Computed values

An ordered monolayer of the carboxylic acid C7H5F9O2 (R-COOH → RCOO* + ½ H2, R = 1H,1H,2H,2H-perfluorohexyl) on bare W(110) (2.36 molecules per nm², 1 per cell) was studied in rev-vdW-DF2 (remark: this kind of calculation missed its lab check; a carboxylate has bent over, and binds through its carbon too), where its film thickness from the topmost atom of the uncoated substrate to the topmost atom of the monolayer, ignoring hydrogen equals 7.4 Å.
Within HSE06 on r2SCAN geometries, an O atom (bonded to 3 In and 1 Ga; 2.79 Å from the defect) at an O vacancy with one H 3.4 Å away (charge -1; as H on metal; the missing O was bonded to 2 In, 1 Ga and 1 Zn; the metals nearest to the vacant site are In at 1.5 Å, In at 1.8 Å, In at 2.6 Å, In at 2.8 Å and Ga at 3.4 Å) in amorphous phase of In-Ga-Zn-O with 2:3:1 cation stoichiometry (remark: such values missed their lab check; a learned potential made the glass; metals trap two of the electrons, and in HSE06 such forms are almost never as stable as charge +1) is found to have a ¹⁷O quadrupole coupling constant (C_Q) of -3.62 MHz.
Within HSE06 hybrid DFT, a nearest-neighbor C$_{\mathrm{S}}$–Mo$_{\mathrm{W}}$ pair in tungstenite (tungsten disulfide) in P6$_3$/mmc (2H polytype, lattice fixed to experiment, defect charge 0, point group Cs) is found to have an average C–W bond length over 2 bonds to the defect C of 2.011 Å.
A nearest-neighbor Al$_{\mathrm{In}}$–Mo$_{\mathrm{In}}$ pair in bixbyite indium oxide in Ia$\bar{3}$ (charge +1, spin 1, on the In site with 6 O at a mean 2.18 Å and the In site with 6 O at a mean 2.19 Å, about C1 symmetry, nucleus: In with 6 O at 2.13 to 2.26 Å, 3.39 Å from the atom with the most spin) was studied in r2SCAN on HSE06 geometries (remark: rough, as it's sensitive to the k-mesh; the isotropic part lacks core polarization), where its Fermi contact hyperfine parameter a of ¹¹⁵In equals 138 MHz and its axial hyperfine parameter b for indium-115 (with A∥ = a + 2b) equals 2.19 MHz.
Within ωB97M-V/C-PCM//B3LYP-D4, the aqueous cleavage of the Si-N bond of Si(SiH3)3-NHSiH3 (a cluster model of silicon-rich nitride) by water (helped by H3PO4) (direct mechanism with no adduct intermediate, 3 additional explicit waters, etchant concentration 1 mol/L) (remark: this method missed its lab check; the change with temperature is unreliable; ωB97M-V's Si-N barriers are far below those from measured etch rates) is found to have a log10(k$_{Eyring}$/s⁻¹) per bond at 80 °C with 1 mol/L etchant of 5.0 and a log10(k$_{Eyring}$/s⁻¹) per bond at 160 °C with 1 mol/L etchant of 4.6.
SiH$_2$Cl$_2$* → SiHCl$_2$* + H* on Si-terminated PtSi(011) (b < a < c) with 6.3 Cl nm⁻² preadsorbed (1.58 nm² of surface per periodic cell) was studied in optB88-vdW//rev-vdW-DF2 (remark: not checked against measurements; the surface itself rearranges), where its ΔE$_{rxn}$ (species adsorbed separately) equals 0.20 eV.
Within r2SCAN meta-GGA, interstitial H in amorphous In-Si oxide (In:Si = 14:1) (charge -1, with H bonded to In at 1.87 Å, In at 1.90 Å, and 2.31 Å from the nearest O) (remark: a learned potential made the glass; this method's wavenumbers just missed their lab check) is found to have a highest-frequency H vibrational mode (harmonic) of 1478 cm⁻¹ and a Bader charge on H of -0.43 e.
Within PBEsol on rescaled r2SCAN geometries, cleavage on the (100) plane of ZrAl3 in I4/mmm (D023 structure, cut between atomic planes 2.00 Å apart, with Zr and Al outermost on both sides) (remark: not checked against measurements) is found to have a relaxed cleavage energy (sum over both faces, 1×1 cell) of 3.66 J/m^2, a rigid W$_{sep}$ (both faces together, unrelaxed) of 3.72 J/m^2 and an ideal cleavage strength (rigid separation, estimated at the opening where the r2SCAN stress peaks) of 24.9 GPa.
Within HSE06 ΔSCF, an added O atom (bonded to 4 Ga at 1.98 to 2.11 Å; 1.5 Å into the GaN from the interface at the Ga face (0001) of GaN) at an N vacancy with added O (charge +1; 1.5 Å into the GaN from the interface at the Ga face (0001) of GaN) in a stack of Al$_2$O$_3$ on (0001)-oriented GaN (remark: atoms' shifts narrowly missed their lab check; one small model of the interface; the glass has partly ordered; includes this model's interface dipole) is found to have an O 1s CLS vs. mean BE inside defect-free a-Al$_2$O$_3$ of 1.00 eV.
The reaction Si-CH3 + CH3OH → Si-OCH3 + CH4 of one molecule with one Si-CH3 bond in OSG (SiCOH) with one methyl group per three Si atoms (modeled as Si$_{30}$C$_{10}$O$_{55}$H$_{30}$) (attack on Si bonded to 3 O and 1 C, cleaving one 1.84 Å bond to C that carries 3 H and 1 Si, at 110°, 111° and 112° to that bond, site chosen for low TS energy) was studied in PBE0-D3(BJ) on r2SCAN+rVV10 geometries (remark: barely checked against measurements; the glass is a bond-switching model; probably about 0.2 eV too low, to judge by coupled cluster on molecules), where its E$_{TS}$ (vs. free gas + empty glass) equals 1.35 eV and its E$_{TS}$ − E(lowest state of the molecule beside the bond) equals 1.84 eV.
The recoil ejection of SiF(NH2) from the surface of reconstructed a-Si$_3$N$_4$ surface with NH$_2$ and NH groups, further modified with 3.4 HF per nm² (center-of-mass impulse on SiF(NH$_2$) along the outward normal, with its Si atom 2.02 Å below the highest atom and 2 Si-N bonds to the substrate, cell area 1.16 nm², T = 0 K) was studied in PBEsol on r2SCAN geometries (remark: not checked against measurements; a learned potential made the glass), where its single-point removal energy of neutral SiF(NH$_2$) with no geometry optimization equals 8.62 eV.
Within TASK, an O vacancy near the interface of an Al$_2$O$_3$ and SiO$_2$ bilayer on Si(001), Al$_2$O$_3$ outermost (2.6 Å deep in a-SiO$_2$ on the lower Si(001) face, interface 4, 2 Si neighbours) (remark: one site in one model; one charge is only metastable; the defect moves or rebonds away from this site; the same calculation in HSE06 missed its lab check) is found to have a Fermi energy relative to the Si VBM at which charge states +2 and 0 are equally stable of -0.43 eV and a Fermi energy relative to the Si VBM at which charge states +1 and 0 are equally stable of -0.95 eV.
Within r2SCAN meta-GGA, a Ga atom (bonded to 5 O; 2.38 Å from the defect) at interstitial H (charge -1; as a hydroxyl; nearest metals Ga at 2.4 Å, Ga at 2.5 Å, In at 2.6 Å, In at 2.9 Å and Ga at 3.3 Å) in amorphous phase of In-Ga-Zn-O with 3:2:1 cation stoichiometry (remark: not checked against measurements; a learned potential made the glass; metals trap two of the electrons, and in HSE06 such forms are almost never as stable as charge +1; without the cell's charged background, about 0.2 eV higher per unit of positive charge; with the core hole its sign may differ) is found to have an initial-state Ga 1s core-level binding energy shift relative to the Ga average in the defect-free film of -0.32 eV and an initial-state gallium 1s core-electron binding energy minus that of the same atom without the defect of 0.12 eV.
Within ωB97M-V//ωB97X-D3(BJ), the protonolysis reaction WOCl$_4$(g) + PH$_3$(g) → WO(PH$_2$)Cl$_3$(g) + HCl(g) is found to have an Eckart tunneling coefficient of the highest-lying transition state at 100 °C of 1.7, an Eckart tunneling coefficient of the highest-lying transition state at 200 °C of 1.4, an Eckart tunneling coefficient of the highest-lying transition state at 300 °C of 1.3 and an Eckart tunneling coefficient of the highest-lying transition state at 400 °C of 1.2.
A nearest-neighbor Ge$_{\mathrm{Zr}}$–Si$_{\mathrm{Zr}}$ pair in monoclinic zirconia in P2$_1$/c (C1-symmetric defect with net charge -2) was studied in PBEsol at r2SCAN's lattice (remark: the structure may be metastable in r2SCAN), where its average Si–O bond length over 4 bonds to the defect Si equals 1.661 Å.
the aqueous cleavage of the Si-Si bond of SiH(SiH3)(OH)-SiH3 (a cluster model of silicon) by water (helped by NH3) (3 further explicit waters, etchant at 1 mol/L, associative path) was studied in ωB97M-V/C-PCM//B3LYP-D4 (remark: this method missed its lab check; the change with temperature is unreliable), where its log10(k$_{Eyring}$/s⁻¹) per bond at 80 °C with 1 mol/L etchant equals 3.5.
Within r2SCAN+rVV10, a Ni adatom on Nb(100) is found to have a nearest-neighbor Nb distance at the lowest-energy site of 2.56 Å, an adatom z coordinate at its ground-state site, with the clean surface's topmost atom at z = 0 of 1.37 Å, a Bader charge at the most stable site of -0.88 e and an absolute Hirshfeld spin moment of the adatom at its most stable site of 0.00 μB.
the reaction Ru(PhEt)(chd)* → Ru(chd)* + PhEt* on Ru(0001) precovered with 3.8 NH per nm² (1.59 nm² cell, PhEt: ethylbenzene, chd: 1,3-cyclohexadiene) was studied in harmonic transition-state theory on optB88-vdW//rev-vdW-DF2 (remark: the same calculation in rev-vdW-DF2 missed its lab check on clean surfaces' barriers; may be too fast, as any rise to the separated fragments isn't counted), where its log10 of the rate constant of the forward reaction in s⁻¹ at 200 °C equals 1.5, its log10 of the rate constant of the forward reaction in s⁻¹ at 300 °C equals 3.4 and its log10 of the rate constant of the forward reaction in s⁻¹ at 400 °C equals 4.8.
Within HSE06 on r2SCAN geometries, an In atom (bonded to 6 O at 2.09 to 2.30 Å) in amorphous In-Ga mixed oxide with a molar In-to-Ga ratio of 1:2 (sample 6, generated by quenching, no defect introduced) (remark: such values missed their lab check, which had only other elements; a learned potential made the glass) is found to have a ¹¹⁵In quadrupolar coupling constant C_Q of 112 MHz.
An ordered monolayer of the carboxylic acid C19H38O2 (R-COOH → RCOO* + H*, R = octadecyl, H* on a surface anion) on bare AlN(10-10) (3.24 molecules per nm², 1 per cell) was studied in BEEF-vdW on rev-vdW-DF2 geometries (remark: this kind of calculation missed its lab check; such changes were mostly too negative), where its Φ$_{coated}$ − Φ$_{uncoated}$ (step in E$_{vac}$ at zero band bending) equals -1.40 eV.
Within harmonic transition-state theory on rev-vdW-DF2, *HfNF$_3$ → *HfNF$_2$ + *F on the Hf/N-terminated HfN(100) facet (remark: this method missed its lab check on barriers) is found to have a log10 of the rate constant of the forward reaction in s⁻¹ at 200 °C of -0.1, a log10 of the rate constant of the forward reaction in s⁻¹ at 300 °C of 2.2, a log10 of the rate constant of the forward reaction in s⁻¹ at 400 °C of 3.8 and a common logarithm of the rate constant of the back reaction in s⁻¹ per site, at 300 °C and unit coverages of 6.9.
Within BEEF-vdW on rev-vdW-DF2 geometries, an ordered monolayer of the amine C4H11N (R-NH2 → RNH2*, R = butyl) on bare rutile SnO2(110) (remark: not checked against measurements; sensitive to the slab's thickness; a small difference, which magnifies errors; at one density or more, not every molecule is bonded to the surface) is found to have a grafting energy per additional molecule between grafting densities of 3.11 and 4.66 nm⁻² (negative = favourable) of -0.7 eV.
[Te(C$_2$H$_3$O$_2$)(OH)$_3$(H$_2$O)] dissolved in water (distorted square pyramidal, singlet, ligand bound by 1 carboxyl O; ligand, in any protonation state: acetate) was studied in ωB97M-V/SMD//B3LYP-D4 with no outer waters, where its IAO partial charge of Te equals 2.10 e, its q$_{IAO}$(OAc) equals -0.68 e, its ⟨q$_{IAO}$⟩ of the OH ligands equals -0.50 e, its intrinsic atomic orbital (IAO) charge of the aqua ligand equals 0.07 e and its maximum hydrogen IAO charge equals 0.423 e.
Within detailed balance with unit sticking on rev-vdW-DF2, adsorbed Mo(C$_6$H$_6$)$_2$ on the Mo–Si-terminated t-MoSi$_2$(110) surface (t = tetragonal) (remark: this method missed its lab check on binding energies) is found to have a log10 k$_{des}$(200 °C) in s⁻¹ of 7.2, a log10 k$_{des}$(300 °C) in s⁻¹ of 8.7 and a log10 k$_{des}$(400 °C) in s⁻¹ of 9.7.
Within transition-state theory with Eckart tunneling on ωB97M-V//ωB97X-D3(BJ), the gas-phase formation of W(CH$_3$)$_5$Cl and SiH$_2$ClCH$_3$ from W(CH$_3$)$_6$ and SiH$_2$Cl$_2$ via ligand exchange (remark: not checked against measurements) is found to have a log10 of the reaction efficiency k/k$_{coll}$ at 100 °C in the high-pressure limit of -25.8, a log10 of the reaction efficiency k/k$_{coll}$ at 200 °C in the high-pressure limit of -21.8, a log10 of the reaction efficiency k/k$_{coll}$ at 300 °C in the high-pressure limit of -19.2 and a log10 of the reaction efficiency k/k$_{coll}$ at 400 °C in the high-pressure limit of -17.4.
A Zn atom (neighbours O at 2.00, 2.03, 2.07, 2.08 and 2.08 Å; nearest metal Zn at 2.95 Å; 2.66 Å from the defect) at interstitial H (charge +1; as a hydroxyl; nearest metals Zn at 2.4 Å, Zn at 2.5 Å, Zn at 2.7 Å, Zn at 2.8 Å and Ga at 3.1 Å) in amorphous phase of In-Ga-Zn-O with 3:1:2 cation stoichiometry was studied in r2SCAN meta-GGA (remark: not checked against measurements; a learned potential made the glass; without the cell's charged background, about 0.2 eV higher per unit of positive charge; with the core hole its sign may differ), where its initial-state Zn 1s core-level binding energy shift relative to the Zn average in the defect-free film equals -0.24 eV and its initial-state zinc 1s core-electron binding energy minus that of the same atom without the defect equals -0.38 eV.
the reactant complex of the gas-phase protolysis ScBr3 + H2O2 → Sc(OOH)Br2 + HBr (singlet) was studied in PBE0-D3(BJ)//ωB97X-D3(BJ) (remark: not checked against measurements), where its relative enthalpy at 298 K (vs. separated reactants) equals -113.1 kJ mol⁻¹.
A nearest-neighbor Hf$_{\mathrm{Al}}$–H$_{\mathrm{i}}$ pair in corundum (alumina) (charge +1, spin 1/2, about C1 symmetry, nucleus: O with 3 Al at 1.86 to 1.99 Å, 1 Hf at 2.00 Å and 1 H at 2.10 Å, 2.1 Å from the atom with the most spin, mean of 2 alike) was studied in r2SCAN on HSE06 geometries (remark: this charge is never the stable one), where its spin-up minus spin-down electron count in the atom's Voronoi cell equals 0.041 electrons.
An ordered monolayer of the alcohol C10H5F17O (R-OH → RO* + H*, R = 1H,1H,2H,2H-perfluorodecyl, H* on a surface anion) on bare anatase TiO2(101) was studied in rev-vdW-DF2 (remark: this kind of calculation missed its lab check; at one density or more, protons moved, so the layer isn't quite the equation's product), where its surface coverage that minimizes the energy per molecule (out of 2.07, 2.58 and 3.45) equals 2.58 molecules/nm².
A surface Si atom (bonded to 3 Si, and to O of the adsorbate; 2.0 Å below the adsorbate-free surface's top heavy atom) beside reacted H2O2 (split into 2 × OH (on Si)) on Si(110), with one H on each top Si atom (coverage 0.80 per nm²) was studied in PBEsol ΔSCF on r2SCAN+rVV10 geometries (remark: other products may be lower), where its Si 2p3/2 core ionization energy (relative to the vacuum level of the surface with no adsorbate, calibrated using one experimental peak) equals 104.70 eV and its Si 2p3/2 core-level shift with respect to the substrate line equals 0.67 eV.
A nearest-neighbor Ta$_{\mathrm{Hf}}$–Y$_{\mathrm{Hf}}$ pair in HZO in Pc (ordered alloy, lowest-energy configuration for each charge state) was studied in HSE06 hybrid DFT (remark: the supercell may bias an open shell's anisotropy; not checked against measurements), where its lowest principal value of the defect elastic dipole, q = -1, Fermi energy at the valence-band maximum (expansion positive) equals 3.8 eV, its middle principal elastic dipole moment at charge -1, Fermi level at VBM (sign convention: positive expands the crystal) equals 6.9 eV and its largest principal value of the elastic dipole tensor in charge state -1 with the Fermi level at the VBM (positive for lattice expansion) equals 10.4 eV.
Within r2SCAN meta-GGA, a Zn atom (bonded to 4 O; 3.36 Å from the defect) at an O vacancy (charge +2; the missing O was bonded to 1 Ga and 3 Zn; nearest metals Zn at 2.1 Å, Ga at 2.3 Å, Zn at 2.5 Å, Zn at 2.7 Å and Zn at 2.9 Å) in amorphous Ga-Zn oxide (Ga:Zn = 1:2) (remark: not checked against measurements; a learned potential made the glass; includes a lasting rearrangement of the glass; without the cell's charged background, about 0.2 eV higher per unit of positive charge; with the core hole its sign may differ) is found to have an initial-state Zn 1s core-level binding energy shift relative to the Zn average in the defect-free film of 0.46 eV and an initial-state zinc 1s core-electron binding energy minus that of the same atom without the defect of 0.14 eV.